DFT results

## O-vacancy–2H complex near the interface of a HfO$_{2}$ overlayer on Si(001), d = 6.5 Å from interface 1 (upper Si(001)/a-HfO$_{2}$ interface) into amorphous HfO$_{2}$
r²SCAN results
remark: one site in one model; not checked against measurements
binding energy (positive if bound) relative to 2 separate atoms of interstitial H 6.9 Å into the amorphous HfO2 (Fermi level at the CBM of Si): 1.59 eV